First-principles data

rev-vdW-DF2 gives TiMoTe4 in P-6m2 an average DOS within approximately ±0.4 eV of the Fermi level of 0.424 states/eV per atom. LDA gives neutral Ni_{Si} in ScNi₂Si₂ in I4/mmm, no. 139 (supercell of 25 atoms) (remark: doubtful: the average over energy may be far from the value at the Fermi level itself, and can even change the other way) an average DOS within approximately ±0.4 eV of the Fermi level of 0.688 states/eV per atom. PBEsol predicts that neutral V_{N} (site 1 of 3) in ordered Hf₀.₈Zr₀.₂N in R-3m, no. 166 (supercell of 30 atoms) has an average DOS within approximately ±0.4 eV of the Fermi level of 0.309 states/eV per atom. PBEsol predicts that neutral V_{Si} in LaZn₃Si₂ in P6/mmm, no. 191 (supercell of 36 atoms) has an average DOS within approximately ±0.4 eV of the Fermi level of 0.429 states/eV per atom. PBEsol predicts that neutral V_{C} in Sr₂Sc₂CAs₂ in P-6m2, no. 187 (supercell of 28 atoms) has an average DOS within approximately ±0.4 eV of the Fermi level of 0.500 states/eV per atom. PBEsol predicts that Hf₂GaSb₃ in P-4m2, no. 115 has an average DOS within approximately ±0.4 eV of the Fermi level of 0.374 states/eV per atom. PBEsol gives Zr substituting for Hf in C15 HfZn2 in Fd-3m (1 in 8) (remark: doubtful) an average DOS within approximately ±0.4 eV of the Fermi level of 0.890 states/eV per atom. r2SCAN gives HfTi₂N₃ in Immm, no. 71 an average DOS within approximately ±0.4 eV of the Fermi level of 0.390 states/eV per atom. PBE+D3 gives neutral V_{N} (next to 3 Cu) in CuGa₂SiN₄ in P-6m2, no. 187 (supercell of 32 atoms) an average DOS within approximately ±0.4 eV of the Fermi level of 0.289 states/eV per atom. GFN1-xTB (tight binding) predicts that NbMoS₂Se₂ in P3m1, no. 156 (biaxially strained by -0.8% in the (0001) plane) has an average DOS within approximately ±0.4 eV of the Fermi level of 0.505 states/eV per atom. PBEsol predicts that Sb_{Sn} in ordered Si₀.₅Sn₀.₃₇₅Ge₀.₁₂₅ in P-43m, no. 215 (16.7% Sb substitution) has an average DOS within approximately ±0.4 eV of the Fermi level of 0.252 states/eV per atom. PBE predicts that Sc substituting for Ti in TiAl in P-6m2 (1 in 18) has an average DOS within approximately ±0.4 eV of the Fermi level of 1.073 states/eV per atom. r2SCAN predicts that a neutral Pd-on-Na antisite in Na4Pd3AuPb4 in C222 (24-atom cell) has an average DOS within approximately ±0.4 eV of the Fermi level of 0.374 states/eV per atom. PBEsol predicts that O_{N} (site 2 of 6) in ordered Hf₁.₅Zr₀.₅NbN₃ in P3m1, no. 156 (substitution level 1/18) has an average DOS within approximately ±0.4 eV of the Fermi level of 0.341 states/eV per atom. r2SCAN gives Sn₂SiGe₃ in P3m1, no. 156 an average DOS within approximately ±0.4 eV of the Fermi level of 0.061 states/eV per atom. PBEsol gives neutral V_{Al} in D0c Pt₃Al (supercell of 32 atoms) an average DOS within approximately ±0.4 eV of the Fermi level of 0.658 states/eV per atom.